Simulation summary

formula & space group & system & functional & work function [eV] \\
\hline
TaMnTe2 (tantalum manganese telluride) & P2_1/c & 2D sheet, 1 layer thick & rVV10 & 4.42 \\